Simulation summary

Q: What does transition-state theory on ωB97M-V//r²SCAN+rVV10 give for the reaction O-H* + AlMe3 → O-AlMe2* + CH4 (AlMe3 = trimethylaluminium) at a full inhibitor layer of acetic acid (bound by AcOH + OH* → C2H3O2* + H2O; 3.4 per nm²) on a-SiO₂ (4.1 OH/nm²) (in-plane cell area 1.45 nm², pressure of the gas 10 Pa) (remark: not checked against measurements; one patch of a glass that a learned potential made; the slab has a lower form; with estimated vibrations)?
A: The log10 of the net rate per site in s⁻¹, ignoring competing reactions (150 °C) is -1.2, the log10 of the net rate per site in s⁻¹, ignoring competing reactions (250 °C) is -1.1 and the log10 of the net rate per site in s⁻¹, ignoring competing reactions (350 °C) is -1.1.